Computed values

crystal  system  functional  remark  a_iso(²⁷Al) [MHz]  b(²⁷Al) = (A_∥ − A_iso)/2 [MHz]
aluminum nitride  Hf(Al)-Ca(Al), charge -1, spin 1/2, about C1 symmetry, nucleus: Al with 4 N at 1.84 to 1.93 Å, 3.07 Å from the atom with the most spin  PBEsol on HSE06 geometries  the isotropic part lacks core polarization  5.19  5.71